N at an O vacancy near the interface of amorphous Al<sub>2</sub>O<sub>3</sub> with ZnO(11-20), 0.5 Å into the ZnO from interface 1 / TASK (remark: one site in one model; a metastable level in HSE06; the same calculation in HSE06 missed its lab check) / (0/-1) charge transition level above the VBM of ZnO: 0.23 eV